First-principles data

1. beta-strontium disilicide, geometry optimized at the r²SCAN level: r²SCAN with spin–orbit coupling + Boltzmann transport with a constant mean free path (remark: not checked against measurements) Δρ_⊥/ρ_0 (orbital, averaged over three axes, Bλ = 100 T·nm) 2.3 %, Δρ_⊥/ρ_0 (orbital, averaged over three axes, Bλ = 1000 T·nm) 50 %, longitudinal orbital magnetoresistance Δρ/ρ at Bℓ = 100 T nm, averaged over three axes 1.2 %, longitudinal orbital magnetoresistance Δρ/ρ at Bℓ = 1000 T nm, averaged over three axes 21 %
2. IGZO (InGaZnO₄) (No. 10), defect pair of a nitrogen-on-oxygen substitution and an aluminum-on-gallium substitution, Ga and Zn ordered in rows, charge +2, spin 1/2, on the O site with 2 Ga and 2 Zn at a mean 1.99 Å, about Cs symmetry, nucleus: O with 2 Ga at 1.86 to 1.93 Å and 1 Zn at 2.06 Å, 3.09 Å from the atom with the most spin, mean of 2 alike: r²SCAN on HSE06 geometries ¹⁷O NQCC 3.88 MHz, atomic spin population (Voronoi partitioning) 0.013 electrons
3. gas-phase reaction SiCl(CH3)3 + SiH3OH → Si(CH3)3(OSiH3) + HCl, second reactant: a molecular model of a lone silanol, in its smallest model; surface modeled: silica: transition-state theory with Eckart tunneling on CCSD(T)//ωB97X-D3(BJ) (remark: not checked against measurements) log10 k_HPL at 100 °C (k in cm³/molecule/s) -30.4, log10 k_HPL at 200 °C (k in cm³/molecule/s) -27.2, log10 k_HPL at 300 °C (k in cm³/molecule/s) -25.0, log10 k_HPL at 400 °C (k in cm³/molecule/s) -23.5
4. bare (110) face of RuAl, Zn atom (bonded to 2 C, and to 2 Al and 2 Ru of the surface) of intact adsorbed ZnEt2, coverage 1.00 × 10¹⁴ cm⁻²: PBEsol ΔSCF on r²SCAN+rVV10 geometries (remark: its lab check passed, but had no case like this; its calibration, in a metal, may not carry over; at best metastable, as a reacted form is lower) Zn 2p3/2 BE (vs. E_F, one-point calibration to experiment) 1021.47 eV